r2SCAN+SOC predicts that the barium chromium fluoride BaCrF6 (No. 166) (remark: doubtful: the run may have ended in a false, metastable or unconverged electronic or spin state) has a D(E) averaged from about 0.2 eV below to about 0.2 eV above EF of 0.631 states/eV per atom. HSE06 predicts that CSi4 (I-4m2) (remark: without LO-TO splitting) has a highest Γ-point phonon frequency of 680 cm^-1.